Simulation summary

## Si(100) slab with HBr uptake of 5.1 molecules per square nanometre, built from the bare p(2×2) surface with buckled dimers, 1.18 nm² slab cell
HSE06//r2SCAN+rVV10 results
remark: a rebuilt layer, which a real surface needn't reach; r2SCAN+rVV10 missed its lab check on level shifts
highest occupied level of the slab's upper half (relative to vacuum): -6.20 eV
lowest unoccupied level of the slab's upper half (relative to vacuum): -4.22 eV

## reactant complex of the gas-phase ligand exchange TiH(N(CH3)2)2Cl + SiH4 → TiH2(N(CH3)2)2 + SiH3Cl, in the singlet electronic state
ωB97X-D3(BJ) results
Si-Cl distance (bond that the reaction forms): 3.51 Å
Si-Cl Mayer bond order (bond that the reaction forms): 0.03

## HfO2(-111) (monoclinic, clean surface), surface O atom (bonded to 2 Hf, and to Si of the adsorbate; 0.1 Å above the adsorbate-free surface's top heavy atom; one of 2 alike) beside the adsorbed product of the step SiCl3* → SiCl2* + Cl* (earlier: Si2Cl6 dissociates at its bond to SiCl3; SiCl3 = trichlorosilyl), 0.76 nm⁻² coverage
r2SCAN ΔSCF on r2SCAN+rVV10 geometries results
remark: its lab check passed, but had no case like this; the product may have lower forms
core-level O 1s binding energy (from the vacuum level of the adsorbate-free surface, calibrated to one measured line): 536.79 eV
core-level O 1s binding-energy shift (relative to the substrate's own line): 1.31 eV
initial-state part of the O 1s shift (relative to the substrate's own line): 0.64 eV
final-state (screening) part of the O 1s shift (relative to the substrate's own line): 0.67 eV

## Ti2AlN (space group P63/mmc), interstitial Ga
r²SCAN results
Bader charge of Ga: -2.54 e
magnetic moment of Ga: 0 μB
relaxation volume: 10.9 Å³
shortest Ga-Al distance: 2.28 Å
shortest Ga-Ti distance: 2.76 Å